Computed values

The (11-20) surface of hexagonal Au-Ga compound AuGa (P63/mmc, hexagonal) (3.8 Å film) was studied in hybrid DFT (HSE06), where its calculated band-gap energy equals 0.0 eV. As measured, bulk AuGa (B31) has a band gap of 0 eV (a metal, no gap).
Within DFT (r2SCAN), the (11-20) surface of Rh3Cu (R-3m) (13.3 Å film) is found to have a surface energy per unit area of 2.5 J/m2.
The (10-11) surface of rhombohedral W-Ni compound W7Ni6 (R-3m, rhombohedral) (8.1 Å film) was studied in hybrid DFT (HSE06), where its calculated band-gap energy equals 0.0 eV.
monoclinic manganese chromium aluminum boride (MnCr3Al4B4) (Cm, monoclinic) was studied in PET-OMat-S (machine-learned potential), where its frequency of the highest optical mode at Γ in the computed cell equals 921.2 cm⁻¹ and its mixing enthalpy with respect to Cmmm MnAlB and Cmmm CrAlB equals -4.683 meV atom⁻¹.
Within DFT-PBEsol, the (10-10) surface of hexagonal titanium rhodium phosphide (TiRhP) (P-62m, hexagonal) (10.8 Å film) is found to have a surface energy per unit area of 2.5 J/m2.
Within hybrid DFT (HSE06), the (110) surface of tetragonal Sr-Ca compound Sr2Ca (I4/mmm, tetragonal) (14.5 Å film) is found to have a DOS near EF (about ±0.2 eV) of 1.096 states/eV per atom.
tetragonal V-Mn-Al compound V4MnAl (P4/mmm, tetragonal) was studied in PET-OMat-S (machine-learned potential), where its formation energy per atom equals -0.1 eV/atom.
Within DFT (r2SCAN), the (11-20) surface of trigonal NaCuBrI (P3m1, trigonal) (10.8 Å film) is found to have a surface energy per unit area of 0.1 J/m2.
Within DFT-PBEsol, the (11-20) surface of rhombohedral Mg-Y-Pd-Sn compound MgYPd4Sn2 (R-3m, rhombohedral) (4.6 Å film) (remark: doubtful) is found to have a DOS near EF (about ±0.2 eV) of 0.638 states/eV per atom.
A neutral silver vacancy defect (next to 9 Ag and 3 Cu) in rhombohedral Ag-Cu compound Ag3Cu2 (R-3m, rhombohedral) (35-atom cell) was studied in DFT-PBEsol, where its DOS near EF (about ±0.4 eV) equals 0.286 states/eV per atom.
Within rMS-RPBEl, SrSc2S4 (Cmcm) (remark: doubtful: it includes the strain energy of another functional's geometry) is found to have a formation energy per atom of -2.0 eV/atom.
Within MS1, the (10-10) surface of trigonal indium aluminum arsenide (In2AlAs3) (P-3m1, trigonal) (16.9 Å film) is found to have a DOS near EF (about ±0.2 eV) of 0.375 states/eV per atom.